Task: estimate the r2SCAN+rVV10 result for CuTiSn2S5(010) [Cmc21] (Sn-terminated, with S, S, TiS and Sn beneath).
Answer: surface energy 0.55 J/m²

Q: What does DFT (r2SCAN) give for B2 LaCd(111) (terminated by a half layer of Cd, with La beneath)?
A: The surface energy is 0.91 J/m².

Task: estimate the DFT (r2SCAN) result for L12-ordered CuAu3(110) (terminated by a half layer of CuAu, with 2 Au beneath).
Answer: surface energy 1.11 J/m²

Task: estimate the DFT (r2SCAN) result for Sc2NiSi2(010) [C2/m] (Sc2NiSi2-terminated, with Sc2NiSi2 beneath).
Answer: surface energy 2.01 J/m²